rev-vdW-DF2 run on α-cristobalite SiO2(101) surface with 4.9 single silanol groups per nm², band of the bend of OH bonded to Hf and Si (the lower in wavenumber of 2 such; one mode per cell) at the reacting site before the step Hf-O-H* + InMe3 → Hf-O-InMe2* + CH4 (earlier: HfCl4 binds at O-H and loses Cl as HCl, then H2O replaces the grafted group's Cl with OH, releasing HCl (three times)), 1.6 nm² cell (remark: not checked against measurements; less sure, as it couples to atoms that were held) finished: infrared intensity I⊥ (per cell, field perpendicular to the surface plane) = 27 km/mol
r2SCAN ΔSCF on HSE06 geometries run on a-SiO2/a-InGaZnO4 stack, O atom (bonded to 1 Ga at 1.94 Å and 3 Zn at 1.98 to 2.09 Å; 2.9 Å from the defect's centre; 2.2 Å into the amorphous InGaZnO4 from the interface) at interstitial O (charge -2; 1.8 Å into the amorphous InGaZnO4 from the interface) in a stack (remark: atoms' shifts narrowly missed their lab check; one small model of the interface; includes a wider rearrangement of the stack) finished: O 1s XPS peak shift toward higher binding energy from the average position inside the amorphous InGaZnO4 before the defect is introduced = -0.03 eV
DFT-r2SCAN run on titanium trialuminide (I4/mmm), cleavage along the (101) plane, D022 structure, cut between atomic planes 0.87 Å apart, with Al outermost on both sides (remark: r2SCAN probably overstates the clean faces' magnetism) finished: rigid-body separation energy E_sep at a crack opening of 0.15 Å = 0.089 J/m^2, rigid-body separation energy E_sep at a crack opening of 0.3 Å = 0.316 J/m^2, rigid-body separation energy E_sep at a crack opening of 0.45 Å = 0.628 J/m^2, rigid-body separation energy E_sep at a crack opening of 0.6 Å = 0.986 J/m^2, rigid-body separation energy E_sep at a crack opening of 0.71 Å = 1.262 J/m^2, rigid-body separation energy E_sep at a crack opening of 0.8 Å = 1.489 J/m^2
PW6B95-D3(BJ)//ωB97X-D3(BJ) (ωB97X-V for some structures) run on gas-phase ligand exchange Ru(C2H5)Cp(CO)2 + Al(CH3)3 → Ru(C2H5)(CH3)(CO)2 + Al(CH3)2Cp (remark: not checked against measurements) finished: enthalpy change of the reaction at 298 K = 161.4 kJ mol⁻¹
RPBE on rescaled r2SCAN geometries run on titanium monosilicide (Pnma), He at an interstitial site, most stable site, He next to 4 Ti and 2 Si, He taken from He gas (remark: not checked against measurements) finished: E_sol (no ZPE) = 3.95 eV, energy of solution corrected for zero-point vibrations using r2SCAN frequencies = 4.04 eV
DD-PBE0 on HSE06 geometries run on w-aluminum nitride, Mg on the Al site neighboring Ti on the Al site, charge +1, spin 1/2, about Cs symmetry, nucleus: N with 4 Al at 1.89 to 1.90 Å, 2.91 Å from the atom with the most spin finished: ¹⁴N isotropic hyperfine coupling constant = 2.55 MHz, axial part b of the ¹⁴N hyperfine interaction (A∥ = a_iso + 2b) = 3.42 MHz, CQ(¹⁴N) = 0.42 MHz, site spin magnetisation (Voronoi-cell integration) = 0.061 electrons
harmonic transition-state theory on rev-vdW-DF2 run on reaction Rh(Cp)* → Rh* + (Cp)* on Rh(211) (remark: this method missed its lab check on barriers; an adsorbate's ring lies on the surface, and has nearly left its metal) finished: lg(k_fwd/s⁻¹) at 200 °C = 8.0, lg(k_fwd/s⁻¹) at 300 °C = 8.8, lg(k_fwd/s⁻¹) at 400 °C = 9.4
RPBE+D4 run on W at the coincidence interface between Rh(111) and bilayer graphene, one solute atom per 0.81 nm², matched at 13:16 surface cells, rotated by 13.9°, graphene strained by -1.6% and -1.6% (remark: the same calculation in r2SCAN missed its lab check; an idealized interface, with no sites tried inside the graphene; its dispersion energy is unsure; its electronic state is unsure) finished: Rice-Wang ΔW_sep per solute, solute retained on the cleaved Rh surface (< 0 embrittling) = 0.07 eV
optB88-vdW on rev-vdW-DF2 geometries run on bare θ-TaN(0001), ending in Ta, ordered monolayer of the thiol C10H5F17S (R-SH → RS* + ½ H2, R = 1H,1H,2H,2H-perfluorodecyl), 3.36 molecules per nm², 1 per cell (remark: not checked against measurements; noisy by about 0.05 eV) finished: bare-substrate work function = 5.26 eV
rev-vdW-DF2//r2SCAN+rVV10 run on fluorinated α-phase Al2O3(0001) with 15.3 F per square nanometre, ligand transfer F* + AlCl2(CH3) → Cl* + AlFCl(CH3), which hands Cl to a top Al atom (originally bonded to 3 O and 3 F), 1.37 nm² cell (remark: not checked against measurements; a surface atom is also pulled from its site) finished: ΔE_rxn (separated reactants → adsorbed products, before desorption) = 0.69 eV
HISS run on near-interface Si vacancy in a pseudomorphic Si0.5Ge0.5/Si(001) heterostructure, 4.8 Å into the Si from interface 1, at a site bonded to 4 Si, Fermi level at the VBM of Si0.5Ge0.5, against Si (remark: one site in one model; not checked against measurements) finished: ΔEf, charge state +1 = 4.91 eV, ΔEf, charge state 0 = 4.87 eV, ΔEf, charge state -1 = 5.23 eV, ΔEf, charge state -2 = 5.85 eV
rev-vdW-DF2 run on the reaction CHCHNH2* → CHCHNH* + H* on Al-terminated NiAl(100) (remark: this method missed its lab check) finished: energy barrier for the surface reaction from the adsorbed initial state = 1.20 eV
r2SCAN ΔSCF on r2SCAN+rVV10 geometries run on bare Ru(0001) slab, C atom (bonded to 3 H and C; one of 6 alike) of intact adsorbed 2,2,6,6-tetramethyl-3,5-heptanedione (enol), coverage 0.63 per nm² (remark: not checked against measurements) finished: core-level C 1s binding-energy shift (relative to C bonded to 3 H and C in gaseous Hthd, a mean over 6 such atoms, after adding the adsorbate-free surface's work function) = -1.33 eV, initial-state part of the C 1s shift (relative to C bonded to 3 H and C in gaseous Hthd, a mean over 6 such atoms, after adding the adsorbate-free surface's work function) = 1.10 eV, final-state (screening) part of the C 1s shift (relative to C bonded to 3 H and C in gaseous Hthd, a mean over 6 such atoms, after adding the adsorbate-free surface's work function) = -2.43 eV
HSE06 ΔSCF run on (001)-oriented monoclinic HfO2 on amorphous SiO2, Hf atom (bonded to 6 O at 2.01 to 2.23 Å; 2.2 Å from the defect's centre; 4.0 Å into the monoclinic HfO2 from the interface) at an O vacancy (charge 0; 2.5 Å into the monoclinic HfO2 from the interface) in a stack (remark: atoms' shifts narrowly missed their lab check; one small model of the interface; the frozen core made Hf's shifts 21% too large in test molecules) finished: XPS binding-energy shift of Hf 4f from the same atom's defect-free value = -0.62 eV
DFT-PBEsol run on amorphous InGaZnO4 surface with 6.9 OH groups per nm², band of the O-H stretch of hydrogen-bonded OH bonded to Ga and In (one mode per cell) at the reacting site after the step O-H* + O-SiH2(NEt2)* → (O)2SiH2* + HNEt2 (earlier: SiH2(NEt2)2 binds at O-H and loses NEt2 as HNEt2), 1.2 nm² cell (remark: one small patch, and a learned potential made the glass; the product may have lower forms) finished: average length of the stretching bonds = 1.006 Å
r2SCAN+rVV10 with HSE06 band edges run on AlIn3As4 (P-43m), Li on the In site, an ordered alloy, with the pure elements as reservoirs (remark: not checked against measurements) finished: ΔHf (EF = E_VBM + Eg/2) = 1.07 eV, favored charge state for the Fermi level at the gap center = -2 e